Computed values

Task: estimate the r2SCAN result for rhombohedral EuCuO₂ (space group R3̄m).
Answer: shear modulus 27.4 GPa, tensile modulus 75.8 GPa, Poisson's ratio 0.38, crystal density 6.28 g/cm3, B 104 GPa and universal elastic anisotropy index 3.9

Task: estimate the r2SCAN result for orthorhombic TiFe₆Ga (space group Cmmm).
Answer: real part of the dielectric function at 633 nm 2.5 and imaginary permittivity ε″ at 633 nm 19